DFT results

## tetragonal Cs2TaOCl5 (I4mm, #107), neutral Ar interstitial, 36-atom supercell, elemental reference states
r2SCAN+D3(BJ) results
remark: doubtful: it includes the strain energy of another functional's geometry
formation energy: 0.64 eV

## hexagonal SrNi2Al9 (P6/mmm, #191), neutral Ni vacancy, 24-atom supercell, elemental reference states
WC results
remark: doubtful: it includes the strain energy of another functional's geometry
formation energy: 1.93 eV

## tetragonal Sn2Si3 (I-4m2, #119), neutral Sn on the Si site (site 1 of 3), silicon-rich, 30 atoms/cell
AM05 results
remark: doubtful: it includes the strain energy of another functional's geometry
formation energy: -0.31 eV

## calcite-type iron(III) borate (R-3c, #167), neutral B on the Fe site, 40-atom supercell, elemental reference states
PBEsol results
formation energy: -0.33 eV

## orthorhombic WMoIrAg (Pmm2, #25), neutral Mo on the W site (next to 6 Ag, 2 Ir and 4 W), 32-atom supercell, elemental reference states
r2SCAN+D3(BJ)-ATM+SOC results
remark: doubtful: it includes the strain energy of another functional's geometry
formation energy: -0.34 eV

## monoclinic Sr4GeSeI2 (P2/m, #10), neutral Ge vacancy, 32-atom supercell, elemental reference states
HSE06 results
remark: doubtful: it includes the strain energy of another functional's geometry
formation energy: 2.86 eV

## tetragonal Pd3Al (P4/mbm, #127), neutral Al on the Pd site (12-fold site), palladium-rich, 32 atoms/cell
r²SCAN results
formation energy: 1.52 eV

## orthorhombic Ti2Pd2InSb (Fdd2, #43), neutral Ti self-interstitial, 24-atom supercell, elemental reference states
PBEsol results
formation energy: 0.49 eV